DFT results

Task: estimate the r2SCAN result for a neutral missing Ni atom (VNi) in cubic Ca3Ni4Sn4 intermetallic [I-43m, cubic] (33-atom simulation cell).
Answer: mean radial displacement of the defect's first coordination shell (positive outward) -0.106 Å and largest displacement magnitude among host-lattice atoms 0.251 Å

Task: estimate the r2SCAN result for a neutral Pd-on-Sn antisite in Pd5SnGe [P4/mmm] (28-atom cell).
Answer: mean radial displacement of the defect's first coordination shell (positive outward) -0.014 Å and largest displacement magnitude among host-lattice atoms 0.026 Å

Task: estimate the r2SCAN result for a neutral Ga-on-Ge antisite defect (GaGe) in trigonal scandium ruthenium gallium germanide (Sc3RuGa3Ge2) [P31m, trigonal] (54-atom simulation cell).
Answer: mean radial displacement of the defect's first coordination shell (positive outward) -0.016 Å and largest displacement magnitude among host-lattice atoms 0.050 Å

Task: estimate the r2SCAN result for a neutral Cu vacancy in LaCuZnGa2 [I-4m2] (25-atom cell).
Answer: mean radial displacement of the defect's first coordination shell (positive outward) 0.060 Å and largest displacement magnitude among host-lattice atoms 0.174 Å

Task: estimate the r2SCAN result for a neutral missing Cu atom (VCu) (site 2 of 3) in tetragonal strontium copper tin germanide (Sr2Cu4SnGe3) [P-4m2, tetragonal] (30-atom simulation cell).
Answer: mean radial displacement of the defect's first coordination shell (positive outward) 0.041 Å and largest displacement magnitude among host-lattice atoms 0.134 Å

Task: estimate the r2SCAN result for a neutral missing Ca atom (VCa) (8-fold site) in triclinic AlCa2GeAs [P-1, triclinic] (30-atom simulation cell).
Answer: mean radial displacement of the defect's first coordination shell (positive outward) -0.068 Å and largest displacement magnitude among host-lattice atoms 0.469 Å

Q: What does r2SCAN give for a neutral Fe-on-Ni antisite defect (FeNi) in trigonal FeNi2 intermetallic [P-3m1, trigonal] (27-atom simulation cell)?
A: The mean radial displacement of the defect's first coordination shell (positive outward) is 0.008 Å and the largest displacement magnitude among host-lattice atoms is 0.026 Å.

Q: What does r2SCAN give for a neutral missing Au atom (VAu) (site 1 of 7) in orthorhombic Pd3Au13 intermetallic [Amm2, orthorhombic] (32-atom simulation cell)?
A: The mean radial displacement of the defect's first coordination shell (positive outward) is -0.057 Å and the largest displacement magnitude among host-lattice atoms is 0.117 Å.

Q: What does r2SCAN give for a neutral Zr-on-Pb antisite in Zr5Pb3Se [P63/mcm] (36-atom cell)?
A: The mean radial displacement of the defect's first coordination shell (positive outward) is -0.029 Å and the largest displacement magnitude among host-lattice atoms is 0.147 Å.

Q: What does r2SCAN give for a neutral Pd vacancy (4-fold site) in Pd5CuSe8 [I-4m2] (28-atom cell)?
A: The mean radial displacement of the defect's first coordination shell (positive outward) is 0.001 Å and the largest displacement magnitude among host-lattice atoms is 0.024 Å.

Task: estimate the r2SCAN result for a neutral missing Pd atom (VPd) (site 6 of 7) in monoclinic Pd11In5 intermetallic [P2/m, monoclinic] (32-atom simulation cell).
Answer: mean radial displacement of the defect's first coordination shell (positive outward) -0.043 Å and largest displacement magnitude among host-lattice atoms 0.259 Å

Q: What does r2SCAN give for a neutral Ru-on-Nb antisite defect (RuNb) in tetragonal NbRuNiAl intermetallic [I-4m2, tetragonal] (32-atom simulation cell)?
A: The mean radial displacement of the defect's first coordination shell (positive outward) is -0.032 Å and the largest displacement magnitude among host-lattice atoms is 0.117 Å.

Task: estimate the r2SCAN result for a neutral missing Te atom (VTe) (next to 4 Tl and 2 Zr) in monoclinic thallium zirconium telluride (Tl4ZrTe4) [C2/m, monoclinic] (27-atom simulation cell).
Answer: mean radial displacement of the defect's first coordination shell (positive outward) 0.375 Å and largest displacement magnitude among host-lattice atoms 0.680 Å

Q: What does r2SCAN give for a neutral missing Ca atom (VCa) in trigonal strontium calcium zinc silicide (SrCaZn2Si2) [P-3m1, trigonal] (24-atom simulation cell)?
A: The mean radial displacement of the defect's first coordination shell (positive outward) is -0.036 Å and the largest displacement magnitude among host-lattice atoms is 0.110 Å.

Task: estimate the r2SCAN result for a neutral Mn-on-Se antisite in H2MnSeO5 [C2/c] (36-atom cell) (remark: not the ground state).
Answer: mean radial displacement of the defect's first coordination shell (positive outward) 0.038 Å and largest displacement magnitude among host-lattice atoms 0.136 Å

Task: estimate the r2SCAN result for a neutral missing Nb atom (VNb) in rhombohedral Ta6Nb intermetallic [R-3, rhombohedral] (35-atom simulation cell).
Answer: mean radial displacement of the defect's first coordination shell (positive outward) -0.136 Å and largest displacement magnitude among host-lattice atoms 0.143 Å

Task: estimate the r2SCAN result for a neutral Ir vacancy in Y2IrNiAl [Imm2] (30-atom cell).
Answer: mean radial displacement of the defect's first coordination shell (positive outward) 0.027 Å and largest displacement magnitude among host-lattice atoms 0.080 Å

Task: estimate the HSE06+D3 result for a neutral missing S atom (VS) (site 2 of 5) in trigonal ordered GaSe0.375S0.625 [P3m1, trigonal] (48-atom simulation cell).
Answer: mean radial displacement of the defect's first coordination shell (positive outward) -0.268 Å and largest displacement magnitude among host-lattice atoms 0.268 Å

Q: What does r2SCAN give for a neutral B-on-Ga antisite in GaBP2 [Pmc21] (32-atom cell)?
A: The mean radial displacement of the defect's first coordination shell (positive outward) is -0.240 Å and the largest displacement magnitude among host-lattice atoms is 0.263 Å.

Q: What does r2SCAN give for a neutral missing Ti atom (VTi) in tetragonal titanium nickel arsenide (TiNi5As) [P4/mmm, tetragonal] (28-atom simulation cell)?
A: The mean radial displacement of the defect's first coordination shell (positive outward) is -0.038 Å and the largest displacement magnitude among host-lattice atoms is 0.045 Å.

Q: What does r2SCAN give for a neutral missing C atom (VC) (site 4 of 4) in trigonal titanium niobium aluminum carbide (Ti5NbAl2C4) [P3m1, trigonal] (48-atom simulation cell)?
A: The mean radial displacement of the defect's first coordination shell (positive outward) is 0.074 Å and the largest displacement magnitude among host-lattice atoms is 0.079 Å.

Q: What does PBEsol give for a neutral missing Rh atom (VRh) (next to 3 Ga and 6 Pu) in trigonal PuRhGa intermetallic [P31m, trigonal] (27-atom simulation cell) (remark: not the ground state)?
A: The mean radial displacement of the defect's first coordination shell (positive outward) is -0.015 Å and the largest displacement magnitude among host-lattice atoms is 0.050 Å.

Task: estimate the r2SCAN result for a neutral missing Se atom (VSe) in monoclinic Hg3S2Se [Cm, monoclinic] (36-atom simulation cell).
Answer: mean radial displacement of the defect's first coordination shell (positive outward) -0.125 Å and largest displacement magnitude among host-lattice atoms 0.938 Å

Task: estimate the r2SCAN result for a neutral missing Bi atom (VBi) in orthorhombic Ag2In3Bi intermetallic [Fmm2, orthorhombic] (36-atom simulation cell).
Answer: mean radial displacement of the defect's first coordination shell (positive outward) -0.121 Å and largest displacement magnitude among host-lattice atoms 0.301 Å

Q: What does r2SCAN give for a neutral missing Al atom (VAl) in hexagonal Ti2CuAl3 intermetallic [P6_3/mmc, hexagonal] (36-atom simulation cell)?
A: The mean radial displacement of the defect's first coordination shell (positive outward) is -0.025 Å and the largest displacement magnitude among host-lattice atoms is 0.175 Å.

Q: What does r2SCAN give for a neutral missing Ni atom (VNi) in rhombohedral NiIrGe2Si2 [R-3m, rhombohedral] (24-atom simulation cell)?
A: The mean radial displacement of the defect's first coordination shell (positive outward) is 0.011 Å and the largest displacement magnitude among host-lattice atoms is 0.512 Å.

Task: estimate the r2SCAN result for a neutral Ga-on-In antisite in InGaAlSb3 [Cm] (36-atom cell).
Answer: mean radial displacement of the defect's first coordination shell (positive outward) -0.128 Å and largest displacement magnitude among host-lattice atoms 0.142 Å

Task: estimate the r2SCAN result for a neutral missing Sb atom (VSb) (site 1 of 2) in orthorhombic ordered GaAs0.625Sb0.375 [Pmm2, orthorhombic] (32-atom simulation cell).
Answer: mean radial displacement of the defect's first coordination shell (positive outward) -0.256 Å and largest displacement magnitude among host-lattice atoms 0.721 Å

Task: estimate the r2SCAN result for a neutral Sn vacancy in Ag4SnBi [F-43m] (24-atom cell).
Answer: mean radial displacement of the defect's first coordination shell (positive outward) -0.050 Å and largest displacement magnitude among host-lattice atoms 0.698 Å

Task: estimate the r²SCAN+D3(BJ) result for a neutral missing Se atom (VSe) (site 3 of 4) in monoclinic hafnium platinum selenide (Hf3PtSe8) [C2/m, monoclinic] (36-atom simulation cell).
Answer: mean radial displacement of the defect's first coordination shell (positive outward) 0.431 Å and largest displacement magnitude among host-lattice atoms 0.521 Å

Q: What does r2SCAN give for a neutral missing Ir atom (VIr) (site 3 of 4) in tetragonal ZrTa2Ir9 intermetallic [P4/mmm, tetragonal] (24-atom simulation cell)?
A: The mean radial displacement of the defect's first coordination shell (positive outward) is -0.027 Å and the largest displacement magnitude among host-lattice atoms is 0.049 Å.

Task: estimate the r2SCAN result for a neutral Sr vacancy (4-fold site) in Sr5Pd2Ag [Fmmm] (32-atom cell).
Answer: mean radial displacement of the defect's first coordination shell (positive outward) 0.204 Å and largest displacement magnitude among host-lattice atoms 0.240 Å